Task: estimate the SevenNet-l3i5 (machine-learned potential) result for ZnBe$_2$CdS$_4$ in P3m1 (remark: without LO-TO splitting).
Answer: highest-frequency Γ mode without LO–TO splitting 625 cm-1

Q: What does PET-OMat-S (machine-learned potential) give for Zn$_2$PbSrCl$_8$ in I$\bar{4}$ (remark: without LO-TO splitting)?
A: The highest-frequency Γ mode without LO–TO splitting is 268 cm-1.

Task: estimate the PBEsol result for TlCaO$_3$ in Pm$\bar{3}$m (remark: without LO-TO splitting).
Answer: highest-frequency Γ mode without LO–TO splitting 683 cm-1

Task: estimate the PBEsol result for ZnBeTe$_2$ in P$\bar{4}$m2 (ε$_{biax}$ = +1.5% in the (001) plane) (remark: without LO-TO splitting).
Answer: highest-frequency Γ mode without LO–TO splitting 459 cm-1

Q: What does PBEsol give for Ti5In3 in Cmmm (remark: without LO-TO splitting)?
A: The highest-frequency Γ mode without LO–TO splitting is 265 cm-1.

Q: What does r2SCAN+D3(BJ) give for C$_6$H$_2$F$_4$O$_2$ in P2$_1$/c (ε$_{biax}$ = +2% in the (010) plane) (remark: without LO-TO splitting)?
A: The highest-frequency Γ mode without LO–TO splitting is 3475 cm-1.

Task: estimate the HSE06 result for CuCoRhTa in F$\bar{4}$3m (remark: without LO-TO splitting).
Answer: highest-frequency Γ mode without LO–TO splitting 231 cm-1

Q: What does MACE-MPA-0 (machine-learned potential) give for Cu$_2$Rh$_3$Ba in P6/mmm (remark: without LO-TO splitting)?
A: The highest-frequency Γ mode without LO–TO splitting is 199 cm-1.

Q: What does SevenNet-l3i5 (machine-learned potential) give for Zn$_4$Hg$_3$Te$_7$ in Cm (remark: without LO-TO splitting)?
A: The highest-frequency Γ mode without LO–TO splitting is 170 cm-1.

Q: What does SevenNet-l3i5 (machine-learned potential) give for RhIrCr$_2$Zr$_4$ in P4/mmm (remark: without LO-TO splitting)?
A: The highest-frequency Γ mode without LO–TO splitting is 212 cm-1.

Task: estimate the PBEsol result for AlV$_2$ in I4/mcm (remark: without LO-TO splitting).
Answer: highest-frequency Γ mode without LO–TO splitting 539 cm-1

Q: What does vdW-DF2 give for BiIrTe in Pmn2$_1$ (remark: without LO-TO splitting)?
A: The highest-frequency Γ mode without LO–TO splitting is 156 cm-1.